Simulation summary

compound & space group & system & method & E$_{form}$ [eV/atom] \\
\hline
BaGaBi & P3m1 & - & GGA-PBEsol & -0.63 \\
Hf$_{2}$TaNbMn$_{4}$ & P4/mmm & 1 + 1 superlattice & r²SCAN & -0.04 \\
MgCdScN & P2/m & 3 + 3 superlattice & GGA-PBEsol & 0.01 \\
Ti$_{4}$CO$_{2}$N & P4/mmm & 1 + 1 superlattice & RPA@r2SCAN & -1.98 \\
AgAl2S3Br & Cm & - & HSE & -1.03 \\
AlInSe2 & P4/mmm & 1 + 1 superlattice & LDA & -0.42 \\
NpAl$_{2}$ & P6/mmm & - & GGA-PBEsol & 0.01 \\
AgRuRh$_{2}$Co$_{2}$ & Pmm2 & 1 + 1 superlattice & GGA-PBEsol & 0.26 \\